compound & space group & method & Ga-site bond length averaged over the 4 nearest neighbours [Å] \\
\hline
Ga$_{6}$As$_{5}$Sb & Pm, no. 6 & r²SCAN & 2.491 \\
AgAuGa$_{2}$O$_{4}$ & C2, no. 5 & r2SCAN+D3(BJ) & 1.884 \\
Au$_{3}$Ga$_{3}$S$_{3}$Te$_{2}$Se & Cm, no. 8 & GGA-PBEsol & 2.487 \\
Ga3Al5PAs7 & Pm & r²SCAN & 2.448 \\
NiGa2P3 & Cm & r²SCAN & 2.352 \\
Ga3Al2N3P2 & Cm & r²SCAN & 2.131 \\